Computed values

When P6_3mc ZnO with a substitutional Zr_Zn concentration of 5.9×10²⁰ cm⁻³ (1.39% of Zn sites) (neutral dopants in a periodic supercell, undoped r2SCAN lattice parameters, without SOC) is calculated with TASK on r²SCAN geometries (remark: not checked against measurements), the number of free electrons per dopant is 2.

We ran transition-state theory on RPBE//r²SCAN+rVV10 on the reaction Si2H6(g) → Si2H5* + H* (dissociative adsorption) at the two atoms of one dimer (bare Si and bare Si) on clean Ge(001)-2×1 whose outermost atomic layer is Si (2.56 nm² simulation cell) (remark: r2SCAN+rVV10 missed its lab check on barriers) and found that its log10 of the rate of crossing the barrier in s⁻¹ (from the gas at 1 Torr, per free site, 300 °C) is -2.4, its log10 of the rate of crossing the barrier in s⁻¹ (from the gas at 1 Torr, per free site, 400 °C) is -1.8 and its log10 of the rate of crossing the barrier in s⁻¹ (from the gas at 1 Torr, per free site, 500 °C) is -1.4.